- Ga5AlN6 (space group P3m1, no. 156), -1% biaxial strain in the (0001) plane: HSE06@PBE calculated Eg^dir 3.516 eV
- HfMoSi (space group F-43m, no. 216): PBE electronic DOS in a window of about ±0.2 eV centered on the Fermi energy 0.794 states/eV per atom, average Fermi velocity 2.429 10⁵ m/s, ħω_p (directional average) 2.692 eV, ρ0λ averaged over transport directions 21.61 10⁻¹⁶ Ω m²
- tetragonal SrTiO3, +2% uniaxial strain along [001], other dimensions held: rigid-ion Morse (force field) (remark: doubtful) lowest zone-center optical phonon frequency (negative if imaginary) 111.1 cm^-1
- MoSi2-type Au2Al: r2SCAN lowest zone-center optical phonon frequency (negative if imaginary) 86.24 cm^-1
- MnS (space group P63/mmc), -1.2% uniaxial strain along [0001]: PET-OMat-S (machine-learned potential) E_strain 0.568 meV per atom, uniaxial normal stress (compression negative) -1.034 GPa
- Ca2MnNbO6 (space group P4/mmm): CHGNet 0.3.0 (machine-learned potential) lowest zone-center optical phonon frequency (negative if imaginary) -130.5 cm^-1
- TaRu (space group P4/mmm, no. 123), +2% biaxial strain in the (001) plane: PBEsol electronic DOS in a window of about ±0.2 eV centered on the Fermi energy 1.134 states/eV per atom, average Fermi velocity 4.251 10⁵ m/s
- Hf4ZrCN4 (space group R3m, no. 160), +2% biaxial strain in the (0001) plane, other dimensions held: PBE avg. NN distance rNN 2.303 Å, smallest first-neighbour distance of nitrogen 2.278 Å, longest N–X distance (X = first-shell neighbor) 2.356 Å
- Na2ZnBr4 (space group Pnma, no. 62), -0.75% biaxial strain in the (001) plane: PET-OMat-S (machine-learned potential) E_strain 0.237 meV per atom, average in-plane stress (tensile positive) -0.164 GPa
- Zr2VRu3Si3 (space group Amm2), +5.4% shear strain between [100] and [010]: PBE net magnetization 0.2 μ_B/atom
- lonsdaleite (C) (space group P63/mmc): PBE lowest zone-center optical phonon frequency (negative if imaginary) 526.5 cm^-1
- TiNiGeSi (space group Pmn21, no. 31), +2.25% shear strain between [001] and [100]: LDA electronic DOS in a window of about ±0.2 eV centered on the Fermi energy 0.341 states/eV per atom
- W2Mo (space group P-3m1), +0.75% biaxial strain in the (0001) plane: EAM (force field) (remark: without LO-TO splitting) highest-frequency Γ mode without LO–TO splitting 238 cm^-1
- HfNb2VO8 (space group Cmmm, no. 65), +1.6% uniaxial strain along [001], other dimensions held: r2SCAN (remark: doubtful: the average over energy may be far from the value at the Fermi level itself, and can even change the other way) electronic DOS in a window of about ±0.4 eV centered on the Fermi energy 0.202 states/eV per atom
- Sc2AlN3 (space group C2/m, no. 12), -4.5% uniaxial strain along [100], other dimensions held: PBEsol (remark: doubtful: the gap is so narrow that the bands may be crossed or inverted) calculated Eg^dir 0.872 eV
- Cd3Ga2SnO8 (space group Cm, no. 8), +2.4% biaxial strain in the (001) plane: LDA calculated Eg^dir 0.496 eV